First-principles data

According to DFT (PBEsol), a neutral Nd vacancy in tetragonal NdNi2B2C (I4/mmm, no. 139) (cell size N_atoms = 30) has a density of states within about 0.4 eV of the Fermi level of 1.044 states/eV per atom, a spin polarisation near the Fermi level of 69.99 %, a net spin moment of the cell of 12.58 μB and a largest spin moment on one atom of 2.887 μB.
According to DFT (r2SCAN), an In atom occupying a Ta lattice site in cubic Ba2TaRuO6 (Fm-3m, no. 225) (substitution level 1/4) has a lattice constant a of 8.140 Å, a mean distance from the doped site to its 6 nearest neighbours of 2.126 Å and a change in volume per atom of 1.204 %.
According to DFT (PBEsol), a neutral Co-on-Ni antisite (site 4 of 4) in orthorhombic Fe4Co2Pt5Ni5 (Amm2, no. 38) (cell size N_atoms = 32) has a density of states within about 0.4 eV of the Fermi level of 0.873 states/eV per atom, a spin polarisation near the Fermi level of -46.90 %, a net spin moment of the cell of 41.16 μB and a largest spin moment on one atom of 2.983 μB.
According to r²SCAN+SOC, CaPd6In6 (Immm) (remark: doubtful: it includes the strain energy of another functional's geometry) has a formation energy of -0.59 eV per atom.
At the hybrid DFT (HSE06) level, monoclinic CuCdAlTe3(010) surface (Cm, no. 8) (slab thickness = 4.3 Å) shows an electron affinity of 2.97 eV.
At the DFT (r2SCAN) level, a neutral Al-on-Y antisite in trigonal Mg3Y3PdCuAl (P3, no. 143) (cell size N_atoms = 27) shows a density of states within about 0.4 eV of the Fermi level of 0.623 states/eV per atom.
According to r²SCAN+D3(BJ), monoclinic ZrTi2SnSe8 (C2/m, no. 12) has a density of states within about 0.4 eV of the Fermi level of 0.206 states/eV per atom.
At the GAM level, monoclinic Mg6SSe5(010) surface (C2/m, no. 12) (slab thickness = 11.5 Å) shows a calculated smallest direct gap of 1.249 eV.
According to MACE-MPA-0 (machine-learned potential), ilmenite-type CaSnO3(11-20) surface (slab thickness = 11.0 Å) has a surface energy of 1.14 J/m².
At the DFT (PBEsol) level, a Zr atom occupying an Y lattice site in tetragonal Y2MnS4 (I41/amd, no. 141) (substitution level 1/8) (remark: doubtful: the moment doesn't fit the electron count, so bands are partly filled on this k-mesh) shows a net spin moment of the cell of 19.22 μB and a largest spin moment on one atom of 4.135 μB.
According to DFT (PBEsol), In substituting for Sb in Zr6CuSb2 (P-62m) (25% In) has a density of states within about 0.4 eV of the Fermi level of 0.976 states/eV per atom.
At the DFT (PBEsol) level, Co4NiPd3 (P-6m2) shows a net magnetic moment of 1.10 μB per atom.
At the hybrid DFT (HSE06) level, tetragonal Sr2PdGa10(101) surface (I4/mmm, no. 139) (slab thickness = 8.6 Å) shows a calculated band gap of 0.00 eV.
According to PBEsol+DMFT, IrCoAl2 (P4/mmm) has a largest lasting moment of a d shell in the paramagnet of 0.239 μB, a largest instantaneous moment of a d shell of 1.346 μB and a mass enhancement of the quasiparticles of 1.503.
At the DFT (r2SCAN) level, BiSb5Se4S2Te3 (P1) shows a mean electron effective mass of 0.16 electron masses.
According to DFT (r2SCAN), a neutral As vacancy (site 2 of 4) in In4GaAs4Sb (Imm2) (30-atom cell, from the pure elements) has a formation energy of 2.87 eV.
According to r²SCAN+D3(BJ), a two-dimensional (2D) nanosheet of orthorhombic Tl2O2ClBr (Pmm2, no. 25) (3-layer-thick film) (remark: doubtful) has a hole mass (harmonic mean over directions) of 1.873 m_e.
According to HSE06+D3(BJ), an I atom occupying a S lattice site (site 1 of 4) in triclinic Mo4S4Se3Te (P1, no. 1) (substitution level 1/8) (remark: doubtful: the cell isn't fully relaxed) has a calculated widest gap near the Fermi level of 0.707 eV and a calculated gap between filled and empty levels of 0.000 eV.
According to vdW-DF, the (100) surface of orthorhombic YFeO3 (Pnma) (5.5 Å film) has a work function of 4.08 eV.
According to DFT (r2SCAN), the (001) surface of K2NiF4 (I4/mmm) (13.0 Å film) (remark: not the ground state) has an ionization potential of 4.39 eV.
At the DFT (PBEsol) level, orthorhombic Ca6Mg5Al(001) surface (Immm, no. 71) (slab thickness = 8.2 Å) shows a surface energy of 0.67 J/m².
According to DFT (PBEsol), orthorhombic TaWMo4(100) surface (Cmmm, no. 65) (slab thickness = 4.5 Å) has a surface energy of 3.10 J/m².
At the hybrid DFT (HSE06) level, the (10-10) surface of Ti2Ni3Cu3 (R32) (5.9 Å film) shows a density of states within about 0.2 eV of the Fermi level of 0.502 states/eV per atom.
According to hybrid DFT (HSE06), an As atom occupying a Se lattice site (6-fold site) in monoclinic K2PbZrSe4 (P2/m, no. 10) (substitution level 1/16) (remark: doubtful: it includes the strain energy of another functional's geometry) has a substitution energy of 2.07 eV.
According to DFT (LDA), triclinic RbCdGeAs2(010) surface (P-1, no. 2) (slab thickness = 15.6 Å) (remark: doubtful: it includes the strain energy of another functional's geometry) has a surface energy of 0.36 J/m².
According to PET-OMat-S (machine-learned potential), a neutral Ag-on-Ir antisite in monoclinic IrAg2Zn5 (C2/m, no. 12) (32-atom supercell, referenced to the pure elements) has a formation energy of 0.78 eV.
According to DFT (PBEsol), an Au atom occupying an Ir lattice site (site 2 of 2) in hexagonal TiCrIr6 (P-6m2, no. 187) (substitution level 1/18) has a density of states within about 0.4 eV of the Fermi level of 0.617 states/eV per atom.
At the DFT (PBEsol) level, monoclinic CdAl4Sb4Se (Cm, no. 8) shows a volume of 29.1 Å³ per atom.
According to vdW-DF3-opt2, tetragonal HfPd4Au4(110) surface (I4/mmm, no. 139) (slab thickness = 12.2 Å) has a work function of 5.16 eV.
At the MS1 level, a B atom occupying a Te lattice site in tetragonal Zr5Te4 (I4/m, no. 87) (substitution level 1/12) shows a density of states within about 0.4 eV of the Fermi level of 0.687 states/eV per atom.
At the r²SCAN+SOC level, tetragonal IrPd3(100) surface (I4/mmm, no. 139) (slab thickness = 3.9 Å) shows a density of states within about 0.2 eV of the Fermi level of 1.684 states/eV per atom.
At the hybrid DFT (HSE06) level, orthorhombic Sc3NiC4(100) surface (Immm, no. 71) (slab thickness = 5.1 Å) shows a calculated band gap of 0.00 eV. Experimentally, bulk Sc3NiC4 (Immm) has a band gap of 0 eV (a metal, no gap).